Calculated properties

* C7H11NO4 (P21), at 4 GPa: PET-OMAD-S+D3(BJ) (machine-learned potential) lowest q = 0 optical phonon frequency ν$_{opt}$ (minus sign if imaginary) 48.12 cm^-1
* Ti-Cu-Al compound Ti$_3$Cu$_2$Al$_4$ (C2/m): PET-OMAD-S (machine-learned potential) lowest q = 0 optical phonon frequency ν$_{opt}$ (minus sign if imaginary) 99.48 cm^-1